formula, space group, system, theory, remark, formation enthalpy [eV]
Mg2Hf2Pt3, "R3m, #160", "neutral platinum monovacancy (V(Pt)) (site 1 of 3), 28-atom cell, from the pure elements", rev-vdW-DF2, doubtful: it includes the strain energy of another functional's geometry, 3.85
GaAl3N3P, Amm2, "neutral N-on-P antisite, 64-atom cell, from the pure elements", MACE-MPA-0 (machine-learned potential), -, -2.52